r2SCAN predicts that Ga2Al2PSb3 (Cm) has a calculated energy band gap of 0.78 eV.
HSE06 predicts that the (110) tetragonal Au1 Pt1 W1 surface (P4/nmm, tetragonal) (thickness t = 9.8 Å) has a calculated energy band gap of 0.00 eV.
SOGGA11 gives monoclinic Bi1 In1 La1 Se4 Tl1 (P2/m, monoclinic) a calculated energy band gap of 0.00 eV.
PBEsol predicts that the (010) orthorhombic Ag1 Pt1 Y1 surface (Cmcm, orthorhombic) (thickness t = 4.8 Å) has a calculated energy band gap of 0.00 eV.
HSE06 predicts that monoclinic N6 P1 Sb1 Zn4 (Cm, monoclinic) has a calculated energy band gap of 2.62 eV.
r2SCAN gives the (010) surface of W3Ag (Immm) (4.4 Å film) a calculated energy band gap of 0.00 eV.
PBEsol predicts that the (100) tetragonal ordered Hf0.2Ti0.8C surface (I4/m, tetragonal) (thickness t = 10.3 Å) has a calculated energy band gap of 0.00 eV.
HSE06 gives the (100) monoclinic Au1 Cu2 In4 surface (C2/m, monoclinic) (thickness t = 3.6 Å) a calculated energy band gap of 0.00 eV.